DFT results

BaIrNiZn (space group R3m) by DFT (PBEsol) -> second-order elastic constant C13 26.17 GPa, second-order elastic constant C33 111.5 GPa, second-order elastic constant C44 8.52 GPa, unscreened plasma energy averaged over polarisation directions 3.243 eV, intraband plasma frequency ωp (E ∥ ab) 3.627 eV, intraband plasma frequency ωp (E ∥ c) 2.288 eV
rubidium iridium sulfide (RbIrS2) (space group P-3m1), on the lattice of KIrS2 by HSE06 hybrid DFT -> computed bandgap energy 2.5 eV
magnesium tin selenide (Mg4SnSe5) (space group Immm) by PET-OMAD-S (machine-learned potential) -> lowest q = 0 optical phonon frequency ν_opt (minus sign if imaginary) 62.24 1/cm
TeAsCl (space group P3m1) by HSE06+D3 -> lowest q = 0 optical phonon frequency ν_opt (minus sign if imaginary) 87.45 1/cm
ordered BaSn0.25Ge0.75O3 (space group P1) by r2SCAN+D3(BJ)-ATM -> mean clamped-ion dielectric constant 3.169, mean long-wavelength refractive index 1.780
lithium hafnium nitride (Li2HfN2) (space group P-3m1) by HLE17 -> computed smallest direct gap 2.951 eV
CsRb2NbSe3Te (space group Cm), +1% uniaxial strain along [010] by HISS -> computed smallest direct gap 2.930 eV, strain energy per atom 0.171 meV per atom, stress along the uniaxial loading direction (positive for tension) 0.137 GPa
Cu2Ga2SeTe3 (space group C2) by DFT-LDA -> volume 25 Å³/atom